Computed values

DFT (r2SCAN) gives CuAsS2 (space group Pnma) a bulk modulus of 36 GPa. DFT (r2SCAN) gives CaGd2Te4 (space group P2/m, monoclinic) a bulk modulus of 34 GPa. DFT (r2SCAN) gives Sm3GaS6 (space group Cmc21, orthorhombic) a bulk modulus of 67 GPa. DFT (r2SCAN) predicts that CuIr2Te4 (space group Fd-3m, cubic) has a bulk modulus of 87 GPa.